Calculated properties

## alpha-quartz silicon dioxide in P3_221, Hg-for-Si substitution (HgSi), minimum-energy configuration at every charge state
DFT-HSE06 results
remark: a doubtful state; depends on the cell's size; not checked against measurements
pressure coefficient of the energy separation from the VBM up to the (0/-1) level: -127 meV/GPa
pressure coefficient of EC − ε(0/-1): 232 meV/GPa

## rhombohedral lanthanum aluminum oxide in R-3c, H interstitial adjacent to a F-for-O substitution (H_i–F_O), minimum-energy configuration at every charge state
DFT-r2SCAN results
remark: rough, as the host's stress is far from linear; the pair may not be bound; not checked against measurements
pressure coefficient of the energy separation from the VBM up to the (+2/0) level: 11 meV/GPa
pressure coefficient of EC − ε(+2/0): -17 meV/GPa